MgPbC4N4S4 [I-4]
functional: GW (G0W0@HSE06)
calculated smallest direct gap: 4.098 eV

Zr<sub>3</sub>RhPd<sub>2</sub>Al<sub>3</sub> [P-62m, #189]
functional: SevenNet-0 (machine-learned potential)
remark: doubtful: it relaxed to a cell whose proportions differ from the given one's by over 8%
volume: 17.6 Å³/atom

SrCa2PbTeSe3 [Pm]
functional: DFT-HSE06
lattice constant a: 7.582 Å
lattice constant b: 4.373 Å
lattice constant c: 7.618 Å
density: 5.151 g/cm³
mean distance to the nearest neighbour: 3.039 Å
β of the conventional cell: 109.3 °

RhCuAs [F-43m, #216]
functional: vdW-DF3-opt1
density of states within about 0.2 eV of the Fermi level: 0.663 states/eV per atom
mean Fermi velocity: 5.890 10⁵ m/s
shear modulus (Hill average): 20.31 GPa
Young's modulus (Hill average): 58.42 GPa
elastic constant C11: 168.0 GPa
elastic constant C12: 151.9 GPa

PdAu<sub>3</sub> [I4/mmm, #139]
functional: OFR2
remark: doubtful
mean Fermi velocity: 9.765 10⁵ m/s

Ta<sub>3</sub>NbAs<sub>4</sub> [C2, #5]
functional: PET-OMat-S (machine-learned potential)
bulk modulus: 172 GPa

YInSTe [R3m]
functional: DFT-r2SCAN
volume: 30.7 Å³/atom

HfTiLi [P4/nmm, #129]
functional: vdW-DF-cx
density of states within about 0.2 eV of the Fermi level: 0.967 states/eV per atom